{"compound": "near-interface C dangling-bond defect (three Si neighbors) in the polar-face SiO2/4H-SiC stack after substitution of B for the undercoordinated atom", "system": "1.0 Å into the 4H-SiC from interface 2, the C face, (000-1), of 4H-SiC against SiO2", "method": "hybrid DFT (HSE06)", "remark": "one site in one model; one charge is only metastable; this method missed its lab check", "E_t − E_v (-1/-2), 4H-SiC [eV]": 3.73}